DFT results

Crystal; Symmetry; System; Theory; Result
orthorhombic HgBaS2; Pmc21; on the r2SCAN+rVV10 structure; an optimally tuned hybrid with spin-orbit coupling; computed Eg^dir 2.42 eV
1T-CrTe2; -; -; HSEsol; mean atomic volume 25.1 Å³/atom